Sc<sub>2</sub>IrCuIn<sub>4</sub> [Amm2]
functional: r2SCAN
volume: 20.0 Å³ per atom

Y<sub>2</sub>Ag<sub>3</sub>Au<sub>2</sub> [Cmmm]
functional: r2SCAN
field gradient Vzz (Y): 4.48 ×10²¹ V/m²
field gradient's asymmetry (Y): 0.19

Y<sub>2</sub>Cu<sub>4</sub>Ga<sub>3</sub>Al [P-4m2]
functional: r2SCAN
unscreened plasma energy of free electrons: 5.94 eV
least unscreened plasma energy over polarisations: 5.86 eV
lowest plasmon: 14.13 eV
plasmonic quality −ε1/ε2 at 633 nm: 1.1
sunlight absorbed by an opaque piece: 35 %
daylight through a 10 nm film: 47 %

Ti<sub>3</sub>CoTe [P2<sub>1</sub>/m]
functional: r2SCAN
mean Bader basin volume (Ti): 12.4 Å³
mean Bader basin volume (Co): 17.5 Å³
mean Bader basin volume (Te): 31.0 Å³

Ca<sub>2</sub>Au<sub>2</sub>Pb [P4/mbm]
functional: r2SCAN
mean Bader charge (Ca): 1.41 e
mean Bader charge (Au): -1.18 e
mean Bader charge (Pb): -0.46 e

LaCuAuIn [F-43m]
functional: r2SCAN
colour CIELAB (L*): 83
colour CIELAB (a*): -3
colour CIELAB (b*): 25
colour CIELAB (C*): 25

Zr<sub>2</sub>Ni<sub>6</sub>Ga [P-3m1]
functional: r2SCAN
states at the Fermi level: 0.54 per eV per atom

NiRh<sub>5</sub>Ir<sub>6</sub> [Immm], 193Ir Mössbauer spectroscopy
functional: r2SCAN
mean isomer shift against Ir metal: 0.48 mm/s